Computed values

Ru2 Sc1 Ti2 V2 Zr1 [P-4m2] by PET-OMat-S (machine-learned potential) -> G_VRH 56.91 GPa, isotropic Young's modulus in the Voigt–Reuss–Hill (VRH) scheme 149.1 GPa, elastic stiffness coefficient c11 205.0 GPa, elastic stiffness coefficient c12 107.2 GPa, elastic stiffness coefficient c13 82.01 GPa, elastic stiffness coefficient c33 227.0 GPa
Cd1 I6 Mg2 [C2/m] by MACE-MPA-0+D3(BJ) (machine-learned potential) -> G_VRH 8.60 GPa, isotropic Young's modulus in the Voigt–Reuss–Hill (VRH) scheme 21.79 GPa, ν_H 0.266
Al1 B1 Cu2 Se4 [Ama2] by PET-OMat-S (machine-learned potential) -> G_VRH 31.40 GPa, isotropic Young's modulus in the Voigt–Reuss–Hill (VRH) scheme 81.97 GPa, ν_H 0.305, longitudinal wave speed c_L in a polycrystal 4.710 km s⁻¹, speed of sound (shear waves, polycrystal) 2.494 km s⁻¹, elastic-constant Debye temperature T_D 307.0 K
Re2GaC [C2/m] by PET-OMAD-S (machine-learned potential) -> G_VRH 81.31 GPa, isotropic Young's modulus in the Voigt–Reuss–Hill (VRH) scheme 220.2 GPa, relative energy E_rel (reference: P63/mmc structure) 23.69 meV atom⁻¹, ν_H 0.354, longitudinal wave speed c_L in a polycrystal 4.851 km s⁻¹, speed of sound (shear waves, polycrystal) 2.306 km s⁻¹